{"formula": "WSeS", "sg": "P-3m1", "case": "4 + 4 superlattice", "xc": "rVV10", "remark": "doubtful", "lattice thermal conductivity along the c axis at 300 K [W/(m K)]": 1.397}
{"formula": "1T-titanium ditelluride", "xc": "rev-vdW-DF2", "remark": "without LO-TO splitting", "highest zone-center phonon [cm-1]": 268}
{"formula": "Ag2HgGeTeSSe2", "sg": "P1", "xc": "HISS", "computed band gap [eV]": 0.97}
{"formula": "TaTi2SiC4", "sg": "P3m1", "xc": "DFT-r2SCAN", "remark": "without LO-TO splitting", "highest zone-center phonon [cm-1]": 769}
{"formula": "Zn2SnTeSe3", "sg": "Cm", "xc": "DFT-HSE06", "formation energy [eV/atom]": -0.58}
{"formula": "InAl5N4Sb2", "sg": "R3", "xc": "DFT-r2SCAN", "density of states within about 0.4 eV of the Fermi level [states/eV per atom]": 0.053}
{"formula": "VTa", "sg": "P4/nmm", "case": "same cell size and shape as VW", "xc": "WC", "computed band gap [eV]": 0.00}
{"formula": "ZrFe4Au", "sg": "F-43m", "case": "-0.5% biaxial strain in the (001) plane", "xc": "DFT-r2SCAN", "density [g/cm³]": 10.06, "mean distance to the nearest neighbour [Å]": 2.585, "shortest distance from Au to its first shell of neighbours [Å]": 2.881, "longest distance from Au to its first shell of neighbours [Å]": 3.015, "strain normal to the (001) plane [%]": 0.476}